DFT results

Pt2Si in I4/mmm / r²SCAN / mean interband contribution to Im ε between 800 and 2500 nm 14.8 / volume-normalized absorption cross-section of a small spherical particle in water, averaged over λ = 700–1350 nm 4.4 μm² per μm³ / volume-normalized absorption cross-section of a small spherical particle in water, averaged over λ = 400–700 nm 19.8 μm² per μm³
monoclinic TiTa5C5 in C2/m / r²SCAN / mean interband contribution to Im ε between 800 and 2500 nm 34.3 / volume-normalized absorption cross-section of a small spherical particle in water, averaged over λ = 700–1350 nm 5.6 μm² per μm³ / volume-normalized absorption cross-section of a small spherical particle in water, averaged over λ = 400–700 nm 14.0 μm² per μm³
cubic MgPd6Tl in Fm-3m / r²SCAN / mean interband contribution to Im ε between 800 and 2500 nm 41.7 / volume-normalized absorption cross-section of a small spherical particle in water, averaged over λ = 700–1350 nm 5.4 μm² per μm³ / volume-normalized absorption cross-section of a small spherical particle in water, averaged over λ = 400–700 nm 17.9 μm² per μm³
monoclinic Sr3GaGe3 in C2/m / r²SCAN / mean interband contribution to Im ε between 800 and 2500 nm 18.1 / volume-normalized absorption cross-section of a small spherical particle in water, averaged over λ = 700–1350 nm 5.7 μm² per μm³ / volume-normalized absorption cross-section of a small spherical particle in water, averaged over λ = 400–700 nm 12.3 μm² per μm³
rhombohedral Sb8Te3 in R-3m / r²SCAN+D4 / mean interband contribution to Im ε between 800 and 2500 nm 46.0
orthorhombic Ca2Pd2Cu in Immm / r²SCAN / mean interband contribution to Im ε between 800 and 2500 nm 23.0 / volume-normalized absorption cross-section of a small spherical particle in water, averaged over λ = 700–1350 nm 9.0 μm² per μm³ / volume-normalized absorption cross-section of a small spherical particle in water, averaged over λ = 400–700 nm 23.2 μm² per μm³
tetragonal BaPtGe3 in I4mm / r²SCAN / mean interband contribution to Im ε between 800 and 2500 nm 29.1 / volume-normalized absorption cross-section of a small spherical particle in water, averaged over λ = 700–1350 nm 6.0 μm² per μm³ / volume-normalized absorption cross-section of a small spherical particle in water, averaged over λ = 400–700 nm 14.0 μm² per μm³
tetragonal Nb5W4 in I4/mmm / r²SCAN / mean interband contribution to Im ε between 800 and 2500 nm 39.4 / volume-normalized absorption cross-section of a small spherical particle in water, averaged over λ = 700–1350 nm 4.2 μm² per μm³ / volume-normalized absorption cross-section of a small spherical particle in water, averaged over λ = 400–700 nm 11.5 μm² per μm³